Crystal	System	Functional	Remark	¹⁷O NMR quadrupolar coupling parameter C_Q [MHz]	EFG asymmetry parameter η
low-density amorphous structure of InGaZnO4 at 4.75 grams per cubic centimetre	O atom (of a hydroxyl; neighbours Zn at 2.00 Å (which has 3 O), In at 2.20 Å (5 O), In at 2.36 Å (6 O); H at 0.966 Å; 0.97 Å from the defect) at interstitial H (charge -1; as a hydroxyl; nearest metals Zn at 2.4 Å, In at 2.7 Å, In at 2.8 Å, Zn at 2.9 Å and In at 2.9 Å)	HSE06 on r²SCAN geometries	such values missed their lab check; a learned potential made the glass; metals trap two of the electrons, and in HSE06 such forms are almost never as stable as charge +1; includes a lasting rearrangement of the glass	-6.36	0.29